At the DFT (r2SCAN) level, an oxygen vacancy in a TiN(001)/a-Ta₂O₅/TiN(001) electrode stack (N = 8.6×10¹³ cm⁻², 2.1 Å from the electrode's outermost plane at interface 1, site with 2 Ta and 1 Ti bonds) (remark: one site in one model; the oxide holds a little charge at the Fermi level; only its sign was checked against measurements) shows an electron barrier shift (positive for an increase in effective work function) of -0.16 eV.
According to r2SCAN + Boltzmann transport with a constant mean free path, orthorhombic BaAu₂In₂ in Pnma, orthorhombic (r²SCAN meta-GGA geometry, axes labelled c, a, b from longest to shortest) (remark: this method missed its lab check; so anisotropic that a polycrystal's value can lie far from the mean) has an ordinary low-field Hall coefficient R_H for B ∥ a at 295 K (negative for electrons) of 0.608 ×10⁻¹⁰ m³/C, an ordinary low-field Hall coefficient R_H for B ∥ b at 295 K (negative for electrons) of 7.70 ×10⁻¹⁰ m³/C, a R_H (ordinary, B → 0, B ∥ c, T = 295 K, negative if electron-like) of 1.73 ×10⁻¹⁰ m³/C and a 295 K ordinary Hall coeff. (low field, avg. over directions, − for electrons, + for holes) of 3.34 ×10⁻¹⁰ m³/C.
At the hybrid DFT (HSE06) level, two H at a single O vacancy site in amorphous In Ga Zn oxide with In, Ga and Zn in the atomic ratio 2:1:3 (E_F = E_C, with ½O₂ and ½H₂ as reference states) (remark: a learned potential made the glass; not checked against measurements) shows a site-to-site variation (standard deviation) of ΔH_f for the defect with charge +2 of 0.55 eV and a site-to-site variation (standard deviation) of ΔH_f for the defect with charge 0 of 0.49 eV.
At the DD-r2SCAN + one-dimensional multiphonon theory with HSE06 coupling level, the Hᵢ-Sn_Ga associate in monoclinic indium gallium zinc oxide (InGaZnO₄) in P2/m, monoclinic (cation-ordered structure, total magnetic moment 1 μB for q = +1 and 0 μB for q = 0, metastable configuration at q = +1) (remark: one charge is never the lowest (negative U); the pair isn't bound at some charges; one vibration describes it poorly; other routes probably dominate; such values missed their lab check badly, and real capture can be far faster) shows a direct MPE hole capture cross section at 300 K (initial charge 0) of 6.3e-18 cm².
According to optB88-vdW//rev-vdW-DF2, BN* dissociation to B* and N* on the Co/Si-terminated CoSi(100) surface (remark: the same calculation in rev-vdW-DF2 missed its lab check; the saddle has no imaginary mode on a rigid slab) has an activation barrier relative to the adsorbed reactant of 1.79 eV.
According to r2SCAN on r2SCAN+rVV10 geometries, an N atom (in C4H13HfN2O; bonded to 2 C and Hf; one of 2 alike) of the adsorbed product of the step O-Hf(C5H5)(NMe2)2* + H2O → O-Hf(NMe2)2(OH)* + CpH (earlier: HfCp(NMe2)3 binds at O-H and loses NMe2 as HNMe2) on SiO₂(101) (α-cristobalite, single SiOH: 4.9 nm⁻²) (surface coverage 0.61 nm⁻²) (remark: the product may have lower forms) has a ground-state Bader charge of N of -1.28 e, a final-state Bader charge of N, including the core-hole charge of -1.19 e and a screening electrons gained by the adsorbate with the core hole (Bader count, which overstates charge transfer) of 0.13.
According to LAK on r2SCAN geometries, an O atom (bonded to 2 Ga and 1 Zn; 3.92 Å from the defect) at interstitial H (charge +1; as a hydroxyl; nearest metals Zn at 2.4 Å, Ga at 2.4 Å, Ga at 2.5 Å, Ga at 2.5 Å and Zn at 2.6 Å) in amorphous In-Ga-Zn oxide (In:Ga:Zn = 1:3:6) (remark: such values missed their lab check; a learned potential made the glass; includes a lasting rearrangement of the glass) has a nuclear quadrupole coupling constant C_Q of ¹⁷O of 4.70 MHz.
According to CCSD(T)//ωB97X-D3(BJ), the homogeneous gas reaction in which PtCl₂(CO) oxidatively adds CH₄ to afford PtH(CH₃)Cl₂(CO) (remark: the same calculation in ωB97M-V missed its lab check on activation energies; its basis overbinds saddles with such heavy atoms, so the barrier is probably too low) has an enthalpy of activation at 298 K (singlet pathway, from separated reactants) of 36.9 kJ/mol.
At the HSE06 on r2SCAN geometries level, an In atom (bonded to 5 O; to 6 O without the defect; 2.22 Å from the defect) at an O vacancy (charge 0; the missing O was bonded to 1 In and 2 Ga; nearest metals Ga at 1.6 Å, Ga at 1.7 Å, In at 2.2 Å, In at 3.3 Å and Ga at 3.5 Å) in amorphous In-Ga-O with In:Ga = 1:2 (remark: such values missed their lab check, which had only other elements; a learned potential made the glass) shows a C_Q(¹¹⁵In) of 309 MHz.
According to PBE0-D3(BJ)//ωB97X-D3(BJ), the reactant complex of the gas-phase ligand exchange CuCl + SiH2Cl2 → CuH + SiHCl3 (singlet) (remark: not checked against measurements) has a H(298 K) − ΣH(free reactants, 298 K) of -87.7 kJ/mol.
At the harmonic transition-state theory on RPBE//rev-vdW-DF2 level, the reaction Ni(CH2CHCH2)(Cp)* → Ni(cyclo[CCHCHCHCH])(CH2CHCH2)* + H* on Al/Ni-terminated NiAl(110) precovered with 12.8 Al per nm² (lateral cell area: 0.94 nm²) (remark: the surface itself rearranges; an adsorbed state may be short-lived) shows a log10 k_b (s⁻¹ per site, unit coverages) at 300 °C of -1.4.
According to r2SCAN + Landauer transport, S at the Σ11 (332)[1-10] symmetric tilt grain boundary in fcc Cu (at interstitial sites, 3.34 atoms nm⁻² of solute) (remark: this method missed its lab check on pure metals' clean boundaries; may not be converged) has a Δγ_GB (specific resistance change from the clean GB) of 0.28 fΩ m², an area-specific resistance of 0.462 fΩ m², a 1 − T̄ (T̄ = mean electron transmission probability) of 34.2 % and a specific Landauer conductance (per unit area) of 0.7390 ×10¹⁵ S/m².
At the r2SCAN with HSE06 band edges level, a N_O center in ferroelectric orthorhombic hafnium(IV) oxide (site 4a, local environment Hf: 3, O: 1, mean bond length at the site 2.21 Å) (remark: a further charge may be stable; a charge may not be stable; the carriers may be the host's own; this method missed its lab check) shows a maximum stable charge state of 5 e.
At the PBEsol + Boltzmann transport level, tetragonal CaCo₂Si₂ in I4/mmm, tetragonal (remark: the same calculation in r2SCAN missed its lab check) shows a phonon-limited electron mean free path at 295 K along the a axis, calculated as ρλ divided by the phonon-limited resistivity of 12.4 nm, an electron mean free path λ along c at 295 K, from the ρλ product and the phonon-limited resistivity of 13.8 nm, a current-weighted average electronic mean free path in the a direction at 295 K of 13.4 nm and a current-weighted electron mean free path along the c axis at 295 K of 14.5 nm.
According to CCSD(T)//ωB97X-D3(BJ), the gas-phase ion-pair formation e⁻ + CoCl2Br → CoClBr⁺ + Cl⁻ + e⁻ (remark: not checked against measurements; some of this molecule's thresholds have a large triples correction) has a thermochemical reaction threshold ΔE(0 K) of 8.86 eV.
At the hybrid DFT (HSE06) level, interstitial O in amorphous In-Ga-Zn oxide (In:Ga:Zn = 3:2:1) (at a site where it rests at charge 0 as a peroxide ion, with O bonded to Ga at 1.91 Å, In at 2.16 Å, and O bonded to Zn at 1.98 Å, Ga at 2.01 Å) (remark: a learned potential made the glass; not checked against measurements, and a related check on crystals missed; one site in one model) shows a (0/2-) transition level above the valence band of 1.59 eV.
According to scalar-relativistic ωB97M-V, a pair of neutral Si and In atoms in vacuum (lowest potential curve found, separated-atom asymptote set to zero) (remark: not checked against measurements) has a V(r = 1.2 Å) of 45.99 eV, a V(r = 1.3 Å) of 30.64 eV, a V(r = 1.4 Å) of 20.46 eV, a V(r = 1.5 Å) of 13.51 eV, a V(r = 1.6 Å) of 8.686 eV and a V(r = 1.8 Å) of 2.982 eV.
According to harmonic transition-state theory on RPBE//rev-vdW-DF2, Ta(NH₂)Cl₃* → Ta(NH₂)Cl₂* + Cl* on the N-terminated ε-TaN(10-11) surface (remark: no saddle was found on the path) has a log10(k_f/s⁻¹) at 200 °C of 13.0, a log10(k_f/s⁻¹) at 300 °C of 13.1, a log10(k_f/s⁻¹) at 400 °C of 13.1 and a log10 k_b (s⁻¹ per site, unit coverages) at 300 °C of 6.3.
At the PBEsol on HSE06 geometries level, a Siᵢ center in zinc-blende SiGe (an ordered alloy, charge -1, spin 1/2, about C1 symmetry, nucleus: Si with 4 Ge at 2.38 to 2.40 Å, 5.17 Å from the atom with the most spin, the lower in isotropic coupling's size of 2 such) (remark: the state is in doubt; probably depends on the cell's size; the isotropic part lacks core polarization) shows an isotropic part of the ²⁹Si hyperfine tensor of -40.7 MHz and an anisotropic ²⁹Si hyperfine constant b (A∥ = a + 2b) of -0.45 MHz.
At the HSE06-D3(BJ)//r2SCAN+rVV10 with a ωB97M-V cluster correction level, the reaction Cl(g) + H* → HCl(g) (abstraction by a radical) at a surface Si atom on H-passivated Si(001)-(2×1) (lateral cell area of 2.36 nm²) (remark: not checked against measurements; an electron probably moves on adsorption; other bonds change too; the surface has already gained unpaired spins) shows a binding energy before reaction (negative if bound) of -1.75 eV.
According to DFT (r2SCAN), an O atom (bonded to 3 Ga at 1.85 to 1.88 Å) in amorphous-phase Ga₂O₃ (undefected host, quenched structure no. 2) (remark: such values missed their lab check; a learned potential made the glass) has a nuclear quadrupole coupling constant C_Q of ¹⁷O of 5.57 MHz and an asymmetry parameter of the nuclear quadrupole interaction of 0.14.
At the ωB97M-V//ωB97X-D3(BJ) level, the gas-phase dissociative ionization e⁻ + iPrOH → CH3CH(CH2)OH⁺ (rearranged) + H + 2 e⁻ (parent molecule: isopropanol) shows a thermochemical reaction threshold ΔE(0 K) of 9.98 eV.
At the HSE06 (partly with r2SCAN force constants) + T-matrix and Boltzmann transport level, a vacancy on the P sublattice of gallium monophosphide (GaP) (defects of charge +1, ignoring scattering from mobile carriers) (remark: the same calculation in r2SCAN missed its lab check on dopants that give free carriers; the defect's scattering is probably a little low; a lower structure may have been missed; this charge state may not be the stable one; rough, as an atom is too loosely held to be harmonic) shows a n_defect for a 10% reduction in κ_L at 300 K of 5.9e+17 cm⁻³ and a n_defect for a 50% reduction in κ_L at 300 K of 1.1e+19 cm⁻³.
At the rev-vdW-DF2 level, bilayer MoSe₂ (0° twist, sliding from AbA BcB to AbA CaC) (anion sites in capitals, lowest plane first, at a biaxial strain of +4%) (remark: not checked against measurements; sensitive to the choice of valence shells) shows an interlayer cohesive energy of 22.27 meV Å⁻², a sliding energy barrier of 20.77 meV per unit cell, an activation energy per unit area for layer sliding of 2.044 meV Å⁻² and a critical shear stress for interlayer sliding of 524 MPa.
At the DFT-PBEsol level, Pt_2 on Si(111) terminated with 1 ML CH₃, counted as one CH₃ per top Si atom (most stable configuration found, no reaction with the surface) (remark: the same calculation in r2SCAN+rVV10 missed its lab check; includes a reaction with the surface; rests on an intact structure that is metastable against reacting with the surface) shows an energy gain per atom on clustering of isolated adatoms (positive if clustering is favourable) of -1.91 eV and a detachment energy of one atom to an isolated adatom of -3.81 eV.
According to RPBE ΔSCF on r2SCAN+rVV10 geometries, a C atom (in CO; bonded to O, and to Ni of the surface) of reacted Ni(CO)4 (split into C3NiO3 (on Ni and Si) and CO (on Ni)) on bare NiSi(010), in the setting Pnma, whose b is the shortest axis (coverage 0.89 per nm²) (remark: its lab check passed, but had no case like this; the thin slab distorts; the surface is metastable, as it has a lower form; other products may be lower) has a BE(C 1s) relative to the Fermi edge with single-line experimental calibration of 286.02 eV.
According to DFT (r2SCAN), Zr-doped InGaZnO₄ (R3m, 11.1% of In sites substituted, 1.4×10²¹ cm⁻³) (periodically doped crystal, Ga and Zn segregated by layer, neutral dopants, cell held at the pristine r2SCAN size and shape, no spin-orbit interaction) (remark: not checked against measurements) has a ratio of free-electron concentration to dopant concentration of 1.
According to DFT (r2SCAN), magnesium-doped Hf₀.₅Zr₀.₅O₂, monoclinic P21/c polymorph, 3.12% cation-site substitution, 1.56% of O sites vacant as compensation (no applied stress, one SQS realization with cell contents Zr₁₆Hf₁₅MgO₆₃) (remark: not checked against measurements) has an average ion-clamped dielectric constant ε_∞ of 4.63.
At the r2SCAN-D4//ωB97X-D3(BJ) level, the process BeBr(g) + e⁻ → Be⁺(g) + Br(g) + 2e⁻ (remark: not checked against measurements) shows a thermochemical reaction threshold ΔE(0 K) of 12.41 eV.
According to PBEsol on r2SCAN+rVV10 geometries, a short-circuited W(110)/Hf₀.₅Zr₀.₅O₂(001)/W(110) capacitor with a polar Pca2_1 film (8 cation planes thick, ordered alloy, bcc W strained to fit the film, abrupt single-domain model, polarization counted from cubic fluorite, with Ti in place of all the outermost cations at its top interface) (remark: not checked against measurements; such voltages were far off in lab checks, mostly with the wrong sign) has a built-in potential at zero displacement field (top minus bottom electron barrier) of 0.05 V.
According to PBE0-D3(BJ), the gas-phase reaction W(OEt)5 → WH(OEt)4 + MeCHO (remark: not checked against measurements) has a ΔrH(298 K) of 179.0 kJ/mol and a ΔS_rxn at 298 K and 1 bar of 187 J/(mol K).
According to r2SCAN+rVV10, an O atom (bonded to H and C, and to Al of the surface) of intact adsorbed acetic acid on clean Al(111) (surface coverage 0.91 nm⁻²) has an oxygen–hydrogen bond length of 0.97 Å, an oxygen–carbon bond length of 1.59 Å, a distance from adsorbate O to the bonded surface Al atom of 1.91 Å and a perpendicular height above the outermost heavy atom of the adsorbate-free substrate of 2.0 Å.